Computed values

crystal; symmetry; case; theory; result
rhombohedral CdCoC₂O₆; R3̄, #148; S-for-O substitution (SO), 1 in 24; r²SCAN; "lattice parameter a 4.837 angstrom; c-axis lattice parameter 15.78 angstrom; average distance from the dopant site to its nearest neighbor 1.716 angstrom; atomic volume change ΔΩ/Ω_0 3.342 %"
nickel copper telluride NiCuTe; -; film, in (001) orientation,, about 12 Å thick (on the ordered crystal's own axes), with Ag for the outermost Cu; GGA-PBEsol; density of states within about 0.2 eV of the Fermi energy 0.696 states/eV per atom
monoclinic Ga₄BNP₄(010); Cm, #8; 7.2 Å film; HSE06; γ_surf 0.66 J/m2
monoclinic Cd₃ZnSe₃Te(010); Cm, #8; 10.7 Å film; LDA; EA 4.40 eV